Calculated properties

According to LAK on r2SCAN geometries, an O atom (bonded to 2 In and 2 Zn; 3.20 Å from the defect) at interstitial H (charge +1; as a hydroxyl; nearest metals Zn at 2.5 Å, Zn at 2.5 Å, In at 2.7 Å, In at 2.7 Å and In at 2.8 Å) in amorphous InZnO_x (In/Zn = 5/1) (remark: such values missed their lab check; a learned potential made the glass) has a C_Q (e²qQ/h) of ¹⁷O of 3.96 MHz. At the HSE06 on r2SCAN geometries level, an O atom (bonded to 2 In and 2 Ga; to 2 In and 1 Ga without the defect; 2.59 Å from the defect) at an O vacancy with one H 3.6 Å away (charge -1; as H on metal; the missing O was bonded to 1 In and 2 Ga; the metals nearest to the vacant site are In at 1.5 Å, Ga at 1.7 Å, In at 2.5 Å, Ga at 3.0 Å and Ga at 3.3 Å) in amorphous InGaO_x (In/Ga = 1/2) (remark: such values missed their lab check; a learned potential made the glass; metals trap two of the electrons, and in HSE06 such forms are almost never as stable as charge +1; the sign means little, as η is near 1) shows a C_Q (e²qQ/h) of ¹⁷O of 1.51 MHz. At the DFT (r2SCAN) level, an O atom (bonded to 2 In and 2 Zn; 2.65 Å from the defect) at interstitial H (charge -1; as a hydroxyl; nearest metals In at 2.7 Å, Zn at 2.7 Å, Ga at 2.8 Å, Zn at 2.8 Å and Zn at 3.3 Å) in amorphous indium gallium zinc oxide with an atomic ratio of In:Ga:Zn = 5:1:6 (remark: such values missed their lab check; a learned potential made the glass; it may ionize in a larger cell; metals trap two of the electrons, and in HSE06 such forms are almost never as stable as charge +1) shows a C_Q (e²qQ/h) of ¹⁷O of 5.88 MHz and an electric field gradient asymmetry parameter of 0.32. According to LAK on r2SCAN geometries, an O atom (bonded to 3 In and 2 Zn at 2.00 to 2.54 Å) in amorphous InZnO_x (In/Zn = 2/1) (non-defective cell, melt-quench realization 5) (remark: such values missed their lab check; a learned potential made the glass) has a C_Q (e²qQ/h) of ¹⁷O of 2.45 MHz. According to LAK on r2SCAN geometries, an O atom (bonded to 2 Ga and 2 Zn; 3.74 Å from the defect) at interstitial H (charge -1; as a hydroxyl; nearest metals Ga at 2.5 Å, Zn at 2.6 Å, Zn at 2.8 Å, Zn at 2.8 Å and Ga at 3.1 Å) in amorphous Ga-Zn oxide (Ga:Zn = 1:1) (remark: such values missed their lab check; a learned potential made the glass; metals trap two of the electrons; includes a lasting rearrangement of the glass; the sign means little, as η is near 1) has a C_Q (e²qQ/h) of ¹⁷O of 1.72 MHz. At the HSE06 on r2SCAN geometries level, an O atom (bonded to 1 In and 2 Ga; 3.67 Å from the defect) at interstitial H (charge -1; as a hydroxyl; nearest metals Ga at 2.3 Å, Ga at 2.7 Å, Ga at 2.7 Å, Ga at 2.7 Å and In at 2.8 Å) in amorphous InGaO_x (In/Ga = 1/5) (remark: such values missed their lab check; a learned potential made the glass; metals trap two of the electrons, and in HSE06 such forms are almost never as stable as charge +1; includes a lasting rearrangement of the glass) shows a C_Q (e²qQ/h) of ¹⁷O of 4.44 MHz. According to HSE06 on r2SCAN geometries, an O atom (of a hydroxyl; neighbours Zn at 1.99 Å (which has 5 O), Zn at 2.03 Å (4 O), Zn at 2.15 Å (5 O); H at 0.967 Å; 0.97 Å from the defect) at interstitial H (charge +1; as a hydroxyl; nearest metals Zn at 2.2 Å, Zn at 2.3 Å, Zn at 2.5 Å, Zn at 2.8 Å and Zn at 2.9 Å) in amorphous InZnO_x (In/Zn = 1/5) (remark: such values missed their lab check; a learned potential made the glass) has a C_Q (e²qQ/h) of ¹⁷O of -7.19 MHz and an electric field gradient asymmetry parameter of 0.15. According to r2SCAN with semicore states, an O atom (bonded to 2 In, 1 Ga and 1 Zn at 1.88 to 2.31 Å) in amorphous In-Ga-Zn oxide (In:Ga:Zn = 2:3:1) (defect-free, quenched sample 8) (remark: such values missed their lab check; a learned potential made the glass) has a C_Q (e²qQ/h) of ¹⁷O of 5.56 MHz. At the LAK on r2SCAN geometries level, an O atom (neighbours In at 2.06 Å (which has 3 O), In at 2.19 Å (6 O), In at 2.20 Å (6 O); 1.71 Å from the defect) at an O vacancy with two H 4.1 and 4.2 Å away (charge 0; as two H on metals; the missing O was bonded to 4 In; the metals nearest to the vacant site are In at 2.3 Å, In at 2.6 Å, In at 2.6 Å, In at 2.8 Å and Zn at 3.0 Å) in amorphous InZnO_x (In/Zn = 1/2) (remark: such values missed their lab check; a learned potential made the glass) shows a C_Q (e²qQ/h) of ¹⁷O of 4.14 MHz and an electric field gradient asymmetry parameter of 0.67. At the HSE06 on r2SCAN geometries level, an O atom (bonded to 2 In and 2 Zn; 3.35 Å from the defect) at an O vacancy (charge +2; the missing O was bonded to 3 In and 1 Zn; nearest metals In at 2.3 Å, In at 2.3 Å, In at 2.4 Å, Zn at 2.8 Å and Zn at 3.3 Å) in amorphous In-Ga-Zn oxide (In:Ga:Zn = 2:1:3) (remark: such values missed their lab check; a learned potential made the glass) shows a C_Q (e²qQ/h) of ¹⁷O of 3.01 MHz. At the HSE06 on r2SCAN geometries level, an O atom (bonded to 2 Ga and 1 Zn; 2.76 Å from the defect) at an O vacancy (charge 0; the missing O was bonded to 3 Ga; nearest metals Ga at 1.5 Å, Ga at 1.6 Å, Ga at 2.2 Å, Ga at 3.1 Å and Zn at 3.5 Å) in amorphous GaZnO_x (Ga/Zn = 5/1) (remark: such values missed their lab check; a learned potential made the glass) shows a C_Q (e²qQ/h) of ¹⁷O of 5.37 MHz. According to HSE06 on r2SCAN geometries, an O atom (bonded to 1 In and 3 Zn; 3.33 Å from the defect) at an O vacancy (charge +2; the missing O was bonded to 2 In and 1 Ga; nearest metals Ga at 2.0 Å, In at 2.4 Å, In at 2.4 Å, Zn at 3.1 Å and Ga at 3.3 Å) in amorphous In-Ga-Zn oxide (In:Ga:Zn = 2:1:2) (remark: such values missed their lab check; a learned potential made the glass) has a C_Q (e²qQ/h) of ¹⁷O of -2.39 MHz. At the LAK on r2SCAN geometries level, an O atom (bonded to 2 In and 2 Zn; 2.99 Å from the defect) at an O vacancy holding one H (charge -1; as H on metal; the missing O was bonded to 1 In and 3 Zn; nearest metals Zn at 2.2 Å, Zn at 2.2 Å, Zn at 2.2 Å, In at 2.3 Å and Zn at 2.7 Å) in amorphous InZnO_x (In/Zn = 1/1) (remark: such values missed their lab check; a learned potential made the glass; it may ionize in a larger cell; metals trap two of the electrons, and in HSE06 such forms are almost never as stable as charge +1) shows a C_Q (e²qQ/h) of ¹⁷O of 0.84 MHz. According to r2SCAN with semicore states, an O atom (bonded to 1 In and 2 Ga at 1.83 to 2.31 Å) in a-InGaZnO$_4$ (cooling rate 3 K/ps) (non-defective cell, melt-quench realization 6) (remark: such values missed their lab check; a learned potential made the glass; the sign means little, as η is near 1) has a C_Q (e²qQ/h) of ¹⁷O of -4.17 MHz. At the LAK on r2SCAN geometries level, an O atom (bonded to 1 Ga and 2 Zn at 1.83 to 1.96 Å) in amorphous indium gallium zinc oxide with an atomic ratio of In:Ga:Zn = 1:3:6 (non-defective cell, melt-quench realization 6) (remark: such values missed their lab check; a learned potential made the glass) shows a C_Q (e²qQ/h) of ¹⁷O of 3.13 MHz. At the HSE06 on r2SCAN geometries level, an O atom (bonded to 2 Ga and 1 Zn; 2.67 Å from the defect) at an O vacancy holding one H (charge +1; as H on metal; the missing O was bonded to 2 Ga and 1 Zn; nearest metals Ga at 2.1 Å, Zn at 2.4 Å, Ga at 2.5 Å, Ga at 2.6 Å and Zn at 3.2 Å) in amorphous GaZnO_x (Ga/Zn = 2/1) (remark: such values missed their lab check; a learned potential made the glass) shows a C_Q (e²qQ/h) of ¹⁷O of 5.26 MHz. According to r2SCAN with semicore states, an O atom (bonded to 2 In and 1 Ga at 1.85 to 2.17 Å) in amorphous InGaO_x (In/Ga = 1/1) (non-defective cell, melt-quench realization 5) (remark: such values missed their lab check; a learned potential made the glass) has a C_Q (e²qQ/h) of ¹⁷O of 5.94 MHz. According to LAK on r2SCAN geometries, an O atom (bonded to 1 In and 2 Ga; 2.72 Å from the defect) at an O vacancy holding one H (charge -1; as H on metal; the missing O was bonded to 2 In and 1 Ga; nearest metals Ga at 1.7 Å, In at 1.8 Å, In at 2.2 Å, Ga at 3.1 Å and Ga at 3.4 Å) in amorphous In-Ga-Zn oxide (In:Ga:Zn = 3:2:1) (remark: such values missed their lab check; a learned potential made the glass; it may ionize in a larger cell; metals trap two of the electrons, and in HSE06 such forms are almost never as stable as charge +1) has a C_Q (e²qQ/h) of ¹⁷O of 5.23 MHz. According to HSE06 on r2SCAN geometries, an O atom (of a hydroxyl; neighbours In at 2.10 Å (which has 6 O), In at 2.11 Å (5 O), In at 2.25 Å (6 O); H at 0.991 Å; 0.99 Å from the defect) at interstitial H (charge +1; as a hydroxyl; nearest metals In at 2.3 Å, In at 2.6 Å, In at 2.7 Å, In at 2.9 Å and In at 3.3 Å) in amorphous indium gallium zinc oxide with an atomic ratio of In:Ga:Zn = 3:1:1 (remark: such values missed their lab check; a learned potential made the glass; includes a lasting rearrangement of the glass) has a C_Q (e²qQ/h) of ¹⁷O of -4.75 MHz and an electric field gradient asymmetry parameter of 0.39. According to HSE06 on r2SCAN geometries, an O atom (neighbours Ga at 1.90 Å (which has 4 O), In at 2.11 Å (5 O), In at 2.21 Å (6 O), Zn at 2.25 Å (5 O); 3.72 Å from the defect) at an O vacancy (charge 0; the missing O was bonded to 2 In, 1 Ga and 1 Zn; nearest metals Ga at 2.2 Å, Zn at 2.2 Å, In at 2.3 Å, In at 2.6 Å and In at 3.0 Å) in amorphous indium gallium zinc oxide with an atomic ratio of In:Ga:Zn = 2:1:1 (remark: such values missed their lab check; a learned potential made the glass; includes a lasting rearrangement of the glass) has a C_Q (e²qQ/h) of ¹⁷O of 3.13 MHz and an electric field gradient asymmetry parameter of 0.76. At the DFT (r2SCAN) level, an O atom (bonded to 4 Zn; 3.46 Å from the defect) at interstitial H (charge -1; as H on metal; nearest metals Zn at 1.6 Å, In at 1.9 Å, Zn at 2.4 Å, Zn at 3.1 Å and Zn at 3.4 Å) in amorphous InZnO_x (In/Zn = 1/3) (remark: such values missed their lab check; a learned potential made the glass; usually not the lowest form at this charge) shows a C_Q (e²qQ/h) of ¹⁷O of 1.49 MHz and an electric field gradient asymmetry parameter of 0.79. According to DFT (r2SCAN), an O atom (bonded to 4 In; 2.83 Å from the defect) at interstitial H (charge -1; as a hydroxyl; nearest metals In at 2.5 Å, In at 2.5 Å, Zn at 2.5 Å, In at 2.6 Å and In at 2.7 Å) in amorphous indium gallium zinc oxide with an atomic ratio of In:Ga:Zn = 5:1:3 (remark: such values missed their lab check; a learned potential made the glass; it may ionize in a larger cell; metals trap two of the electrons, and in HSE06 such forms are almost never as stable as charge +1; includes a lasting rearrangement of the glass; the sign means little, as η is near 1) has a C_Q (e²qQ/h) of ¹⁷O of -1.13 MHz and an electric field gradient asymmetry parameter of 0.94. At the HSE06 on r2SCAN geometries level, an O atom (bonded to 3 Ga; 2.73 Å from the defect) at an O vacancy with one H 2.1 Å away (charge -1; as H on metal; the missing O was bonded to 3 Ga; the metals nearest to the vacant site are Ga at 1.4 Å, Ga at 1.6 Å, Ga at 2.2 Å, Ga at 3.2 Å and Ga at 3.6 Å) in non-crystalline Ga$_2$O$_3$ (remark: such values missed their lab check; a learned potential made the glass; metals trap two of the electrons) shows a C_Q (e²qQ/h) of ¹⁷O of 6.08 MHz. At the DFT (r2SCAN) level, an O atom (bonded to 2 Ga and 1 Zn; 2.02 Å from the defect) at an O vacancy (charge 0; the missing O was bonded to 1 In, 1 Ga and 1 Zn; nearest metals Ga at 1.5 Å, In at 1.8 Å, Zn at 2.5 Å, Ga at 3.3 Å and Ga at 3.5 Å) in amorphous indium gallium zinc oxide with an atomic ratio of In:Ga:Zn = 1:4:1 (remark: such values missed their lab check; a learned potential made the glass) shows a C_Q (e²qQ/h) of ¹⁷O of 5.70 MHz and an electric field gradient asymmetry parameter of 0.19.